ScAl5As5Se (space group P1, no. 1)
functional: r2SCAN
isotropic aggregate VP: 5.866 km s⁻¹
aggregate shear-wave velocity VS: 3.412 km s⁻¹
θD from elastic constants: 423.5 K

LiCrSe2(11-20) slab (space group P-3m1, no. 164), film thickness 10.9 Å
functional: HISS
computed VBM–CBM gap: 1.22 eV

MgPb2SSe2 (space group Imm2), (100) surface, 8.1 Å film
functional: HSE06
computed minimum direct band gap: 2.158 eV

ZrTiTe4 (space group P2/m), Cu substituting for Ti, 1 in 4
functional: r²SCAN+SOC
remark: doubtful: it includes the strain energy of another functional's geometry
substitutional energy: 3.35 eV